* monoclinic HfO2, niobium-nitrogen pair (Nb_Hf–N_O), charge -1, spin 1/2, on the O site with 4 Hf at a mean 2.20 Å, about C1 symmetry, nucleus: Nb with 6 O at 2.05 to 2.26 Å and 1 N at 2.12 Å, part of the defect and with the most spin: HSE06 (remark: transition-metal guests' couplings missed their lab check; much of the isotropic part may be the PAW potential's error; the PAW potential put a test molecule's isotropic part far off; the orbital term is left out, and may be large) principal component of A(⁹³Nb) with the smallest absolute value -144 MHz, ⁹³Nb HFC principal value (middle in magnitude) -169 MHz, largest-magnitude principal value of the ⁹³Nb hyperfine tensor -464 MHz, core contribution to the ⁹³Nb Fermi contact term -48.2 MHz